Computed values

formula  case  theory  remark  initial-state ΔBE(Ga 2p) due to the defect (avg. of 3 atoms, 2.4 Å from defect center) [eV]  change in initial-state Al 2p binding energy caused by the defect at one atom 2.4 Å from its centre [eV]  defect-induced ΔE_B(As 3d) (initial state, averaged over 6 atoms 4.0 Å from the defect center, lower of 2 distinct values there) [eV]  defect-induced initial-state As 3d binding-energy shift averaged over 3 atoms 4.0 Å from the defect center (higher-valued of 2 site types at that distance) [eV]  initial-state ΔBE(As 3d) due to the defect (avg. of 3 atoms, 4.1 Å from defect center) [eV]
commensurately strained Al0.25Ga0.75As on (001) GaAs  Ga on As's site (charge -2; 5.0 Å into the Al0.25Ga0.75As from the interface; nearest its centre are Ga at 0.0 Å, Ga at 2.4 Å and Ga at 2.4 Å) in a stack  PBEsol on HSE06 geometries  atoms' shifts narrowly missed their lab check; one small model of the interface; the alloy is an ordered stand-in  -0.99  -1.09  -0.48  -0.41  -0.49